Simulation summary

HSE06 predicts that the point defect C_{Mg} in Mg3CdTe4 [P-43m] (ordered compound, μi set to the pure elements) (remark: not checked against measurements) has an energy of defect formation with the Fermi level at the gap centre of 7.35 eV, a ground-state defect charge for EF − EV = Eg/2 of 0.00 e, a defect formation energy at the valence band maximum (q = +2) of 5.57 eV, a defect formation energy at the valence band maximum (q = +1) of 6.27 eV, a defect formation energy at the valence band maximum (q = 0) of 7.35 eV and a defect formation energy at the valence band maximum (q = -1) of 9.44 eV.